First-principles data

1. PtSi deposition on the Si-terminated (011) face of PtSi (indexed with b < a < c) by thermal ALD with successive exposures to Pt(CH₃)₂(CO)₂ and SiH₃N(CH₃)₂, doses: 10 Pa for 2 s then 100 Pa for 10 s, with 5 s purges: a mean-field microkinetic model on optB88-vdW//rev-vdW-DF2 (worse than guessing on published processes) (remark: this model missed its lab check; growth from the precursor alone may be false; the model has no sink for the precursor's carbon, so any that stays limits growth; saturation is unsure, as dense layers rebuild the surface; unlimited, CVD-like growth from an endless supply of gas, with solid C favoured) net Pt growth per cycle at 300 °C 1.1 atoms/nm², net Si growth per cycle at 300 °C 1.1 atoms/nm², net Pt growth per cycle at 400 °C 9.6 atoms/nm², net Si growth per cycle at 400 °C 9.6 atoms/nm²